First-principles data

Within rev-vdW-DF2//PBE0-D3(BJ), the gas-phase reaction BF3 → BF2 + F (remark: not checked against measurements) is found to have a molar enthalpy of reaction at 298 K of 710.6 kJ mol⁻¹.